## Co7Ni in Fm-3m
MS0 results
remark: doubtful: it includes the strain energy of another functional's geometry
energy of mixing from Ni and Co in the Fm-3m structure: 3.013 meV/atom

## L10 CoNi in P4/mmm
PET-OMat-S (machine-learned potential) results
energy of mixing from Ni and Co in the Fm-3m structure: -4.133 meV/atom